Computed values

Compound & Space group & System & experiment & Functional & Remark & Result \\
\hline
CsAuAlF6 & C2 & - & - & r2SCAN & - & density ρ 4.588 g/cm3; mean distance to the closest neighbouring atom 1.975 angstrom; unit-cell parameter a 5.767 angstrom; length of lattice vector c 6.252 angstrom; lattice parameter β (conventional cell) 91.50 deg \\
LaIrSiC & P4/nmm & - & - & r2SCAN & - & density ρ 8.895 g/cm3; mean distance to the closest neighbouring atom 2.131 angstrom; unit-cell parameter a 4.028 angstrom; length of lattice vector c 8.541 angstrom; avg. 1NN shell distance (C site) 1.807 angstrom \\
tin dioxide (SnO2) & Ima2 & - & SnO2 (cassiterite, P42/mnm): density 6.9 g/cm³ (average for mineral) & HSE06 & - & density ρ 3.016 g/cm3; mean distance to the closest neighbouring atom 1.925 angstrom; unit-cell parameter a 12.09 angstrom; lattice parameter b 9.538 angstrom; length of lattice vector c 5.756 angstrom; mean Sn-site bond distance (CN = 4) 1.931 angstrom \\
PdCuS2 & Pmna & - & - & r2SCAN & - & density ρ 5.294 g/cm3; mean distance to the closest neighbouring atom 2.299 angstrom; unit-cell parameter a 6.075 angstrom; lattice parameter b 4.825 angstrom; length of lattice vector c 5.009 angstrom; mean Pd-site bond distance (CN = 4) 2.329 angstrom \\
SrCaWMoO8 & I-4 & - & - & HSE06 & - & density ρ 5.303 g/cm3; mean distance to the closest neighbouring atom 1.896 angstrom; unit-cell parameter a 5.352 angstrom; length of lattice vector c 11.71 angstrom; mean Ca-site bond distance (CN = 8) 2.517 angstrom \\
CsCu3S2 & P-3m1 & - & - & r2SCAN & - & density ρ 3.931 g/cm3; mean distance to the closest neighbouring atom 2.395 angstrom; unit-cell parameter a 5.315 angstrom; mean S-site bond distance (CN = 3) 2.160 angstrom \\
Sb3AsO4F4 & P1 & - & - & rVV10 & - & density ρ 4.783 g/cm3; mean distance to the closest neighbouring atom 1.967 angstrom; unit-cell parameter a 5.839 angstrom; lattice parameter b 6.003 angstrom; length of lattice vector c 6.548 angstrom; average nearest-neighbor distance around As (CN = 3) 1.846 angstrom \\
InAl3P3As & Pmm2 & - & - & r2SCAN & - & density ρ 3.381 g/cm3; mean distance to the closest neighbouring atom 2.413 angstrom; unit-cell parameter a 3.980 angstrom; lattice parameter b 3.981 angstrom; length of lattice vector c 11.27 angstrom; mean In-site bond distance (CN = 4) 2.532 angstrom \\
L21 HfCu2Al & - & - & a = 6.172 Å (L2_1 (Heusler)) & r2SCAN & - & density ρ 9.449 g/cm3; mean distance to the closest neighbouring atom 2.667 angstrom; unit-cell parameter a 6.160 angstrom; mean Hf-site bond distance (CN = 8) 2.667 angstrom \\
diplatinum silicide (Pt2Si) & P4/nmm & - & Pt2Si (α, ZrH2 type, I4/mmm): density 15.196 g/cm³ (at 34 at.% Si, X-ray density) & r2SCAN & - & density ρ 15.40 g/cm3; mean distance to the closest neighbouring atom 2.332 angstrom; unit-cell parameter a 3.807 angstrom; length of lattice vector c 6.223 angstrom; avg. 1NN shell distance (Pt site) 2.702 angstrom \\
Ca3SSe2 & Immm & - & - & r2SCAN & - & density ρ 3.404 g/cm3; mean distance to the closest neighbouring atom 2.907 angstrom; unit-cell parameter a 4.143 angstrom; lattice parameter b 5.871 angstrom; length of lattice vector c 12.44 angstrom; mean Ca-site bond distance (CN = 6) 2.933 angstrom \\
CaPd2P4 & I4/mmm & - & - & r2SCAN & - & density ρ 4.719 g/cm3; mean distance to the closest neighbouring atom 2.367 angstrom; unit-cell parameter a 6.976 angstrom; length of lattice vector c 5.448 angstrom; mean Ca-site bond distance (CN = 24) 3.623 angstrom \\
EuPtSn2Si & I4mm & - & - & PBEsol & - & density ρ 9.114 g/cm3; mean distance to the closest neighbouring atom 2.657 angstrom; unit-cell parameter a 4.609 angstrom; length of lattice vector c 10.51 angstrom; mean Eu-site bond distance (CN = 17) 3.501 angstrom \\
Mg4HgO5 & I4/m & - & - & r2SCAN & - & density ρ 5.985 g/cm3; mean distance to the closest neighbouring atom 2.058 angstrom; unit-cell parameter a 6.971 angstrom; length of lattice vector c 4.314 angstrom; mean Hg-site bond distance (CN = 6) 2.333 angstrom \\
CeZrPd2Sb2 & P-3m1 & - & - & PBEsol & not the ground state & density ρ 9.018 g/cm3; mean distance to the closest neighbouring atom 2.799 angstrom; unit-cell parameter a 4.551 angstrom; length of lattice vector c 7.059 angstrom; mean Ce-site bond distance (CN = 14) 3.373 angstrom \\
zinc indate (ZnIn2O4) & Imma & - & - & r2SCAN & - & density ρ 6.738 g/cm3; mean distance to the closest neighbouring atom 2.094 angstrom; unit-cell parameter a 6.252 angstrom; lattice parameter b 6.381 angstrom; length of lattice vector c 8.871 angstrom; avg. 1NN shell distance (In site) 2.128 angstrom \\
kesterite copper cadmium germanium sulfide & I-4 & - & Cu2CdGeS4 (wurtz-stannite, Pmn21): density 4.595 g/cm³ (300 K, X-ray) & r2SCAN & - & density ρ 4.606 g/cm3; mean distance to the closest neighbouring atom 2.305 angstrom; unit-cell parameter a 5.401 angstrom; length of lattice vector c 10.89 angstrom; average nearest-neighbor distance around S (CN = 4) 2.349 angstrom \\
In2PBi & P3m1 & - & - & r2SCAN & - & density ρ 6.146 g/cm3; mean distance to the closest neighbouring atom 2.690 angstrom; unit-cell parameter a 4.451 angstrom; length of lattice vector c 22.19 angstrom; mean Bi-site bond distance (CN = 4) 2.851 angstrom \\
RbNa2Sc3Te6 & Cm & - & - & HSE06 & - & density ρ 4.564 g/cm3; mean distance to the closest neighbouring atom 3.030 angstrom; unit-cell parameter a 7.356 angstrom; lattice parameter b 12.74 angstrom; length of lattice vector c 8.383 angstrom; lattice parameter β (conventional cell) 107.1 deg \\
Cd2Pb2P3Sb & C2 & - & - & r2SCAN & - & density ρ 6.068 g/cm3; mean distance to the closest neighbouring atom 2.621 angstrom; unit-cell parameter a 13.72 angstrom; lattice parameter b 6.138 angstrom; length of lattice vector c 6.197 angstrom; lattice parameter β (conventional cell) 116.5 deg \\
zinc-blende magnesium telluride & - & - & a = 6.42 Å (zincblende); MgTe (wurtzite, P63mc): density 3.85 g/cm³ & r2SCAN & - & density ρ 3.733 g/cm3; mean distance to the closest neighbouring atom 2.800 angstrom; unit-cell parameter a 6.465 angstrom; mean Te-site bond distance (CN = 4) 2.800 angstrom \\
AgCuTlInTe4 & I-4 & - & - & r2SCAN & - & density ρ 6.346 g/cm3; mean distance to the closest neighbouring atom 2.675 angstrom; unit-cell parameter a 6.440 angstrom; length of lattice vector c 12.63 angstrom; mean Te-site bond distance (CN = 4) 2.776 angstrom \\
Ir3RhIn4 & Im-3m & - & - & r2SCAN & - & density ρ 14.16 g/cm3; mean distance to the closest neighbouring atom 2.788 angstrom; unit-cell parameter a 6.439 angstrom; average nearest-neighbor distance around Rh (CN = 8) 2.788 angstrom; average nearest-neighbor distance around Ir (CN = 8) 2.788 angstrom \\
Sc2As2STe5 & R3m & - & - & r2SCAN+rVV10 & - & density ρ 5.530 g/cm3; mean distance to the closest neighbouring atom 2.788 angstrom; unit-cell parameter a 4.016 angstrom; length of lattice vector c 58.67 angstrom; avg. 1NN shell distance (Sc site) 2.788 angstrom \\
RbSnP & P3m1 & - & - & r2SCAN & - & density ρ 4.103 g/cm3; mean distance to the closest neighbouring atom 2.878 angstrom; unit-cell parameter a 4.044 angstrom; length of lattice vector c 6.720 angstrom; mean Rb-site bond distance (CN = 3) 3.336 angstrom \\
ZnCdGe2P3As & P1 & - & - & r2SCAN & - & density ρ 4.673 g/cm3; mean distance to the closest neighbouring atom 2.377 angstrom; unit-cell parameter a 5.634 angstrom; lattice parameter b 5.663 angstrom; length of lattice vector c 6.749 angstrom; mean Ge-site bond distance (CN = 4) 2.365 angstrom \\
Ca2RhLiN & P4/mmm & - & - & r2SCAN & - & density ρ 3.492 g/cm3; mean distance to the closest neighbouring atom 2.406 angstrom; unit-cell parameter a 5.025 angstrom; length of lattice vector c 3.842 angstrom; mean Li-site bond distance (CN = 22) 3.614 angstrom \\
CrCoSe2 & P-31m & - & - & PBEsol & doubtful & density ρ 7.064 g/cm3; mean distance to the closest neighbouring atom 2.510 angstrom; unit-cell parameter a 6.378 angstrom; length of lattice vector c 5.383 angstrom; mean Co-site bond distance (CN = 6) 2.512 angstrom \\
V2CGe & R-3m & - & V2CGe (P63/mmc): density 6.49 g/cm³ (theoretical density from lattice parameters) & r2SCAN & - & density ρ 6.447 g/cm3; mean distance to the closest neighbouring atom 2.186 angstrom; unit-cell parameter a 2.965 angstrom; length of lattice vector c 18.94 angstrom; mean Ge-site bond distance (CN = 12) 2.836 angstrom \\
LiTiCu4 & F-43m & - & - & r2SCAN & - & density ρ 6.560 g/cm3; mean distance to the closest neighbouring atom 2.534 angstrom; unit-cell parameter a 6.789 angstrom; mean Ti-site bond distance (CN = 16) 2.846 angstrom \\
Hf3SeS2 & Cmcm & - & - & r2SCAN & - & density ρ 10.60 g/cm3; mean distance to the closest neighbouring atom 2.623 angstrom; unit-cell parameter a 10.12 angstrom; lattice parameter b 5.849 angstrom; length of lattice vector c 7.181 angstrom; average nearest-neighbor distance around Se (CN = 6) 2.687 angstrom \\
cubic Laves phase NbCr2 & - & +1.5% (001) biaxial strain & unstrained NbCr2 (C15, Fd-3m): density 7.7 g/cm³ (298 K) & r2SCAN & - & density ρ 7.849 g/cm3; mean distance to the closest neighbouring atom 2.566 angstrom; d_min(Cr–first shell) 2.437 angstrom; largest Cr–ligand distance in the first coordination shell 2.481 angstrom; perpendicular strain ε⊥ along the (001) normal -2.127 % \\